- free-standing Hf0.5Zr0.5O2 slab (parent phase: non-polar orthorhombic Pbcn, orientation: (100), cation layers: 6), indexed with a = 4.9 Å, b = 5.7 Å, c = 5.2 Å, alternating Hf/Zr planes, -3% in-plane biaxial strain, unpassivated: HSE06 on r²SCAN+rVV10 geometries (remark: this method missed its lab check; it may have no barrier to the lower form; only metastable; the k-mesh can miss a band edge) bulk-referenced ionization potential on the side with the higher vacuum level 8.81 eV, bulk-referenced ionization potential on the side with the lower vacuum level 8.54 eV